Sc₂CI₂ (space group P-3m1, no. 164), (0001) in-plane biaxial strain of -1.5%
functional: rev-vdW-DF2
strain energy: 5.153 meV/atom
average in-plane normal stress (+ tensile, − compressive): -2.471 GPa

CdHgGe₂P₃As (space group P1, no. 1)
functional: PET-OMat-S (machine-learned potential)
Hill shear modulus: 32.03 GPa
Young's modulus (Voigt–Reuss–Hill average): 81.50 GPa
Poisson's ratio from the Hill-averaged bulk and shear moduli: 0.272
vL (polycrystal): 4.342 km/s
transverse acoustic velocity vT in polycrystalline form: 2.430 km/s
θD from the mean sound velocity: 279.3 K

Ti₃Nb₃Ge₂Si (space group P-62m, no. 189)
functional: PBEsol
density of states N(E) averaged over approximately EF ± 0.2 eV: 0.801 states/eV per atom

GaBr₂I (space group C2/m, no. 12)
functional: r2SCAN
remark: doubtful
directionally averaged hole effective mass (harmonic mean): 1.516 m0